Calculated properties

Compound & Space group & System & Functional & WF [eV] \\
\hline
(011̄5) rhombohedral Sb₈S₃ surface & R3̄m & - & r2SCAN+rVV10 & 4.46 \\
(101̄1) rhombohedral Co₂Sn₃S₃ surface & R3̄ & spin polarisation off & DFT (r2SCAN) & 4.62 \\
Li3MoO4 & Pmmn & (023) surface & DFT (r2SCAN) & 2.91 \\
(1 0 0) tetragonal CaPt₄Si₂ surface & P4₂/mnm & - & DFT (r2SCAN) & 3.21 \\